According to transition-state theory on r2SCAN+rVV10, the reaction Si-N + NH3 → Si-NH2 + H-N of one molecule with one Si-N bond in Si₄O₅N₂ in non-crystalline form (at one 1.71 Å bond picked as typical, with the attacked Si bonded to 4 N, and the leaving N to 3 Si at angles of 113° and 129° to the bond) (remark: not checked against measurements; a learned potential made the glass; other bonds change too; may be several orders of magnitude too high; rough, as the saddle's unstable mode wasn't resolved; the attacked bond doesn't fully break; no tunnelling or back reaction) has a log10(r/s⁻¹) for the per-bond rate r at 25 °C and an equilibrium gas pressure of 1 bar of -33.6.

At the PBE0-D3(BJ) level, the gas-phase reaction SnH3Br → SnH2 + HBr shows an imaginary frequency of the transition state (absolute value) of 734 1/cm, an interatomic distance between tin and hydrogen in the transition state, for the bond that breaks of 1.845 Å, an interatomic distance between tin and bromine in the transition state, for the bond that breaks of 2.853 Å and a forming Br-H bond length in the transition state of 1.749 Å.

At the RPBE//rev-vdW-DF2 level, Ru(dmpd)2 adsorbed on Ru(10-15) (dmpd: 2,4-dimethylpentadienyl) (remark: the same calculation in rev-vdW-DF2 missed its lab check on binding energies; some starts fell apart, so it may be short-lived) shows a G_ads (harmonic), 10 Pa, 200 °C of -0.08 eV, a G_ads (harmonic), 10 Pa, 300 °C of 0.21 eV and a G_ads (harmonic), 10 Pa, 400 °C of 0.50 eV.

At the r2SCAN+rVV10 level, a slab model of the orthorhombic Pca21 HfO₂ (101) surface (free-standing, 8 cation layers) (polar axis c, 1×2 cell, with 1 × (F⁻ added on the positive face and O replaced by F on the negative face) per 73 Å² cell) (remark: not checked against measurements) shows a mean Bader charge of the cations in cation layer 1 from the face the polarization points toward of 2.59 e, a mean Bader charge of the cations in cation layer 2 from the face the polarization points toward of 2.64 e, a mean Bader charge of the cations in cation layer 3 from the face the polarization points toward of 2.66 e, a mean Bader charge of the cations in cation layer 4 from the face the polarization points toward of 2.66 e, a mean Bader charge of the cations in cation layer 5 from the face the polarization points toward of 2.66 e and a mean Bader charge of the cations in cation layer 6 from the face the polarization points toward of 2.67 e.

At the r2SCAN+rVV10 level, graphene-supported Mg_4 cluster (lowest heaped or upright form) shows a minimum Mg-Mg interatomic distance in the cluster of 3.05 Å, a distance to the nearest surface C atom of 3.85 Å, an overall charge state of the cluster from Bader charge analysis of 0.13 e, a Σm_Hirshfeld over the cluster atoms (spin only) of 0.0 μ_B and an E_adh (vs. isolated cluster at its as-adsorbed geometry, positive if bound) of 0.39 eV.

At the ωB97M-V//ωB97X-D3(BJ) level, gaseous Nb(NEt2)2 (name: bis(diethylamido)niobium) shows a Nb 5s weight in the excess-electron MO of the relaxed anion of 57 %, a Nb 4d weight in the excess-electron MO of the relaxed anion of 30 %, a proportion of the added electron's orbital lying outside the occupied shells of the free atoms at the optimized anion geometry of 7 % and an rms radius of the added electron's orbital at the anion equilibrium geometry of 2.8 Å.

According to PW6B95-D3(BJ)//ωB97X-D3(BJ), the gas-phase formation of Ir(HCOO)F₅ and HF from IrF₆ and HCOOH by protonolysis (remark: the same calculation in ωB97M-V missed its lab check on activation energies; strong spin-orbit coupling is left out) has a ΔH‡(298 K) from separated reactants on the quartet surface of 129.0 kJ/mol.

At the DFT-PBEsol level, anatase-type TiO₂ doped with 1 Ti-site Mg and 2 O-site F per 16 formula units (lowest arrangement found, stress-free, space group C2, the ideal anatase cell's axes a ≤ b, single domain at 0 K and fixed strain) (remark: the same calculation in r2SCAN+rVV10 missed its lab check) shows a large-signal ε_r (E ∥ b, ±1 MV/cm) of 62.7, an induced polarisation along the b axis at 1 MV/cm, in the stiffer sense of 5.42 μC/cm², a b-axis energy storage density (ESD) at 1 MV/cm in the stiffer sense of 2.67 J/cm³, a b-axis polarization induced by a 1 MV/cm field of the softer polarity of 5.50 μC/cm² and a charged energy density for a b-axis field of 1 MV/cm with the dielectrically softer polarity of 2.70 J/cm³.

At the DFT (r2SCAN) level, the nearest metal to an H on metal at an O vacancy holding one H (charge +1) in amorphous indium zinc oxide with an atomic In:Zn ratio of 1:3 (remark: such values missed their lab check; a learned potential made the glass; some sites aren't minima in HSE06; some sites include a lasting rearrangement of the glass) shows a ⁶⁷Zn QCC magnitude (C_Q), avg. of 12 sites where the metal is Zn of 18.0 MHz, a smallest absolute ⁶⁷Zn quadrupole coupling constant C_Q among 12 sites occupied by Zn of 9.2 MHz, a largest absolute ⁶⁷Zn quadrupole coupling constant C_Q among 12 sites occupied by Zn of 38.9 MHz and a 1σ width of the distribution of zinc-67 quadrupolar coupling (C_Q) magnitudes over 12 Zn sites of 7.8 MHz.

At the BEEF-vdW on rescaled rev-vdW-DF2 geometries level, interstitial N in the subsurface of Si-terminated C54-TiSi₂(111) (axes a < b < c, the most weakly bound atom of an adsorbed layer of 4.4 N atoms/nm² (3 per cell), with the others left on the surface, most stable site up to 2.15 Å deep) (remark: the same calculation in rev-vdW-DF2 missed its lab check on pure metals; the clean surface is partly reconstructed) shows an energy relative to adsorbed N of 1.11 eV.

According to LAK + Boltzmann transport, bcc W(110) roughened by a compact island of about half a monolayer of its own atoms (114 Å² surface cell) (remark: the same calculation in r2SCAN missed its lab check) has a 1 − p, with p the Fuchs specularity parameter (0 for specular reflection) of 0.685, a ⟨Δρ·d⟩ per surface, average over current directions, thick film of 11.18 μΩ cm nm, a resistivity size-effect coefficient per surface, Δρ × t, thick-film limit, transport along [001] of 14.97 μΩ cm nm and a resistivity size-effect coefficient per surface, Δρ × t, thick-film limit, transport along [1-10] of 7.36 μΩ cm nm.

At the CCSD(T)//ωB97X-D3(BJ) level, the gas-phase dissociative electron attachment e⁻ + SiHMe2Cl → SiMe2Cl⁻ + H (remark: not checked against measurements) shows a thermochemical threshold at 0 K of 2.43 eV.

According to binary-encounter-Bethe (BEB) theory on Hartree-Fock orbitals with an ωB97M-V threshold, gaseous Pt(CO)2(SMe2) (name: dicarbonyl(dimethyl sulfide)platinum) (remark: not checked against measurements; Hartree-Fock's electronic state may differ from DFT's) has a 10 eV total electron ionisation (EI) cross-section of 0.419 Å², a 12 eV total electron ionisation (EI) cross-section of 1.35 Å², a 15 eV total electron ionisation (EI) cross-section of 3.15 Å², a 20 eV total electron ionisation (EI) cross-section of 6.89 Å², a 30 eV total electron ionisation (EI) cross-section of 13.2 Å² and a 50 eV total electron ionisation (EI) cross-section of 18.8 Å².

At the detailed balance with unit sticking on rev-vdW-DF2 level, the SiClI₃ adsorbate on the Co/Si-terminated CoSi(100) facet (remark: this method missed its lab check on binding energies; an adsorbate has partly split) shows a common logarithm of the desorption rate coefficient k_des in s⁻¹ at 200 °C of -13.0, a common logarithm of the desorption rate coefficient k_des in s⁻¹ at 300 °C of -7.8 and a common logarithm of the desorption rate coefficient k_des in s⁻¹ at 400 °C of -4.1.

According to r2SCAN-D4//ωB97X-D3(BJ), electron-impact ion-pair formation from gas-phase LaCl₂ giving LaCl⁺ and Cl⁻ (remark: not checked against measurements) has a thermochemical threshold at 0 K of 7.36 eV.

According to DLPNO-CCSD(T)/CBS//B3LYP-D4 plus ωB97M-V/SMD solvation with no outer waters and a literature proton hydration energy, the reaction [In(C₃H₂O₄)(H₂O)₄]⁺(aq) ⇌ [In(C₃H₂O₄)(OH)(H₂O)₃](aq) + H⁺(aq) (ligand, in any protonation state: malonate) (remark: the same calculation in ωB97M-V/SMD missed its lab check; the method's mean absolute error on like measurements is 4.4 log units) has a pK_a at 25 °C of 1.8.